DFT results

According to ωB97M-V/SMD//B3LYP-D4 with no outer waters, the dication [Ti(C6H7O7)(OH)(H2O)3]²⁺ in water (distorted octahedral, singlet, ligand bound by 1 alcohol O and 1 carboxyl O, protonated at carboxyl O ×3; ligand, in any protonation state: citrate) has a Wiberg bond order from Ti to the ligand's alcohol O of 1.09, a Ti–O(carboxy) WBI of 0.31, a Wiberg index for the titanium–hydroxide bond of 1.21, a lowest Ti–O(H2O) WBI of 0.35 and a largest Ti–O(water) Wiberg bond index of 0.45.